Rh3Co4 in Imm2 by r2SCAN meta-GGA → density of states within about 0.4 eV of the Fermi energy 0.954 states/eV per atom, spin polarization near the Fermi level -45.33 %, largest local magnetic moment (spin contribution) 2.225 μB
Hf2GeSb in #194 by r2SCAN meta-GGA → density of states within about 0.4 eV of the Fermi energy 0.433 states/eV per atom
WSnS2Se2 in #187, indium-for-tin substitution, substituted fraction x = 1/4 by r²SCAN+SOC → density of states within about 0.4 eV of the Fermi energy 0.240 states/eV per atom
SrNi2Zn3 in #191 by HSE12s → density of states within about 0.4 eV of the Fermi energy 0.403 states/eV per atom
ZrAuZn2 in #216, neutral zinc-site vacancy (next to 4 Zn and 4 Zr), simulation box of 32 atoms by r2SCAN meta-GGA → density of states within about 0.4 eV of the Fermi energy 0.284 states/eV per atom
L12 ScGa3, tin-for-gallium substitution, substituted fraction x = 1/24 by DFT-LDA (remark: doubtful) → density of states within about 0.4 eV of the Fermi energy 0.349 states/eV per atom
distrontium cuprate (Sr2CuO3) in #71, hydrogen-for-oxygen substitution (next to 1 Cu), substituted fraction x = 1/15 by N12 → density of states within about 0.4 eV of the Fermi energy 0.183 states/eV per atom
Zr2InAl in P4/mmm, neutral Al-on-In antisite, 32-atom cell by r²SCAN-L (remark: doubtful: the average over energy may be far from the value at the Fermi level itself, and can even change the other way) → density of states within about 0.4 eV of the Fermi energy 0.669 states/eV per atom
CoNi4 in #12 by BLYP → density of states within about 0.4 eV of the Fermi energy 1.323 states/eV per atom, spin polarization near the Fermi level -68.05 %, largest local magnetic moment (spin contribution) 1.640 μB
SnTe2 in P-3m1, neutral Te interstitial, 27-atom cell by DFT (PBEsol) (remark: doubtful: the cell, or its vacuum, may be too small for this result) → density of states within about 0.4 eV of the Fermi energy 0.545 states/eV per atom
Ti4AlSiC2 in #187, hafnium-for-titanium substitution (site 1 of 2), substituted fraction x = 1/16 by r2SCAN meta-GGA → density of states within about 0.4 eV of the Fermi energy 0.378 states/eV per atom
Ba3SrAu4 in #229 by r2SCAN meta-GGA → density of states within about 0.4 eV of the Fermi energy 0.721 states/eV per atom
LaNi6Ge4 in #187, zinc-for-germanium substitution (9-fold site), substituted fraction x = 1/12 by SOGGA → density of states within about 0.4 eV of the Fermi energy 0.583 states/eV per atom
platinum sesquisulfide (Pt2S3) in #12, selenium-for-sulfur substitution (site 3 of 3), substituted fraction x = 1/18 by r²SCAN+D3(BJ) → density of states within about 0.4 eV of the Fermi energy 0.224 states/eV per atom
ZrTa3C4 in #12 by SCAN → density of states within about 0.4 eV of the Fermi energy 0.287 states/eV per atom
Bi3AsSe2 in #15, neutral bismuth-site vacancy (site 2 of 2), simulation box of 36 atoms by HSE06 hybrid DFT (remark: doubtful: the cells may differ in a second way, such as a distortion that only some of them made, so their differences needn't come from the stated change) → density of states within about 0.4 eV of the Fermi energy 0.321 states/eV per atom
Ba2Au4Zn3Ga in #115, neutral zinc-site vacancy (4-fold site), simulation box of 30 atoms by DFT (PBEsol) → density of states within about 0.4 eV of the Fermi energy 0.492 states/eV per atom
Ni4AuAl3 in P4/mmm, Pb substituting for Al (site 1 of 3), 1 in 12 by DFT (PBEsol) → density of states within about 0.4 eV of the Fermi energy 0.491 states/eV per atom
C15 NbCo2 in Fd-3m, As substituting for Co, 1 in 16 by r²SCAN+rVV10 → density of states within about 0.4 eV of the Fermi energy 1.308 states/eV per atom
Ti6Rh7Al16 in #225, cadmium-for-aluminum substitution (9-fold site), substituted fraction x = 1/16 by HSE12 → density of states within about 0.4 eV of the Fermi energy 0.327 states/eV per atom
Y6AsSe5 in #12, chlorine-for-selenium substitution (site 2 of 3), substituted fraction x = 1/15 by DFT (PBEsol) → density of states within about 0.4 eV of the Fermi energy 0.465 states/eV per atom
Ta4Cr3C7 in #146 by optB86b-vdW → density of states within about 0.4 eV of the Fermi energy 0.479 states/eV per atom, spin polarization near the Fermi level 29.77 %, largest local magnetic moment (spin contribution) 2.061 μB
Ti2ZrCo3 in #123 by DFT (PBEsol) → density of states within about 0.4 eV of the Fermi energy 0.933 states/eV per atom
Fe3Pt in R-3m, Pd substituting for Pt, 1 in 8 by DFT (PBEsol) → density of states within about 0.4 eV of the Fermi energy 0.784 states/eV per atom, spin polarization near the Fermi level -43.50 %, net spin magnetisation per cell 68.97 μB, largest local magnetic moment (spin contribution) 2.781 μB